First-principles data

polar orthorhombic HfO₂ (Pca2₁, No. 29), Si–Ta defect pair (Si(Hf)–Ta(Hf))
functional: PBE0
remark: some electrons of Si_Hf–Ta_Hf(-6) may be the host's own; Si_Hf–Ta_Hf(-6) may not be converged; the host may rearrange around Si_Hf–Ta_Hf(-6); some electrons of Ta_Hf(-4) may be the host's own
E_bind (energy released on pairing) for (Si(Hf)–Ta(Hf))⁶⁻ from Si(Hf)²⁻ + Ta(Hf)⁴⁻: -0.71 eV

beta-Ga2O3 (C2/m), S on O's site next to a vacancy of Ga
functional: HSE
remark: S_O–v_Ga(+5) may not be converged; S_O–v_Ga can rearrange into a lower defect; S_O(+4) may not be converged; the host may rearrange around S_O(+4); v_Ga(+1) can rearrange into a lower defect; the host may rearrange around v_Ga(+1); v_Ga can rearrange into a lower defect
E_bind (energy released on pairing) for (S(O)–V(Ga))⁵⁺ from S(O)⁴⁺ + V(Ga)⁺: 7.35 eV

monoclinic ZrO₂, oxygen divacancy (V(O)–V(O))
functional: HSE
E_bind (energy released on pairing) for (V(O)–V(O))²⁻ from V(O)⁻ + V(O)⁻: 0.22 eV

HfZrO4 (Pc), La on Hf's site next to Ti on Hf's site, an ordered alloy
functional: r²SCAN
remark: the host may rearrange around La_Hf–Ti_Hf(+2); the host may rearrange around La_Hf(+1)
E_bind (energy released on pairing) for (La(Hf)–Ti(Hf))²⁺ from La(Hf)⁺ + Ti(Hf)⁺: -0.09 eV

4H-SiC (P63mc), S on C's site next to Ti on Si's site
functional: HSE
E_bind (energy released on pairing) for (S(C)–Ti(Si))²⁺ from S(C)²⁺ + Ti(Si)⁰: 0.83 eV
E_bind (energy released on pairing) for (S(C)–Ti(Si))⁺ from S(C)⁺ + Ti(Si)⁰: 1.53 eV
E_bind (energy released on pairing) for (S(C)–Ti(Si))⁰ from S(C)⁰ + Ti(Si)⁰: 1.62 eV

alpha-quartz SiO₂ (P3₂21, No. 154), Mg–F defect pair (Mg(Si)–Fᵢ)
functional: HSE
remark: Mg_Si–F_i(-1) can rearrange into a lower defect; Mg_Si–F_i can rearrange into a lower defect; the host may rearrange around Mg_Si(0); F_i can rearrange into a lower defect
E_bind (energy released on pairing) for (Mg(Si)–Fᵢ)⁻ from Mg(Si)⁰ + Fᵢ⁻: 1.58 eV

theta-Al₂O₃ (C2/m, No. 12), Hf–N defect pair (Hf(Al)–N(O))
functional: r²SCAN
E_bind (energy released on pairing) for (Hf(Al)–N(O))²⁺ from Hf(Al)⁺ + N(O)⁺: -0.65 eV
E_bind (energy released on pairing) for (Hf(Al)–N(O))⁺ from Hf(Al)⁺ + N(O)⁰: -0.13 eV
E_bind (energy released on pairing) for (Hf(Al)–N(O))⁰ from Hf(Al)⁺ + N(O)⁻: 0.98 eV
E_bind (energy released on pairing) for (Hf(Al)–N(O))⁻ from Hf(Al)⁰ + N(O)⁻: 0.48 eV
E_bind (energy released on pairing) for (Hf(Al)–N(O))²⁻ from Hf(Al)⁻ + N(O)⁻: -0.01 eV

hexagonal BN, B–B defect pair (B(N)–B(N))
functional: r²SCAN
E_bind (energy released on pairing) for (B(N)–B(N))⁰ from B(N)⁰ + B(N)⁰: 3.41 eV
E_bind (energy released on pairing) for (B(N)–B(N))⁻ from B(N)⁻ + B(N)⁰: 2.88 eV
E_bind (energy released on pairing) for (B(N)–B(N))²⁻ from B(N)⁻ + B(N)⁻: 1.21 eV

Si-I, B–S defect pair (B(Si)–S(Si))
functional: HSE
E_bind (energy released on pairing) for E_F at the VBM: 0.70 eV
E_bind (energy released on pairing) for E_F at midgap: 0.67 eV
E_bind (energy released on pairing) for E_F at the CBM: 0.16 eV
E_bind (energy released on pairing) for neutral pair from neutral constituents: 1.30 eV

InGaZnO₄ (P2/m, No. 10), Si–F defect pair (Si(Ga)–Fᵢ), an ordered alloy
functional: HSE
remark: Si_Ga–F_i(0) can rearrange into a lower defect; Si_Ga–F_i can rearrange into a lower defect; F_i can rearrange into a lower defect
E_bind (energy released on pairing) for (Si(Ga)–Fᵢ)⁰ from Si(Ga)⁺ + Fᵢ⁻: 0.36 eV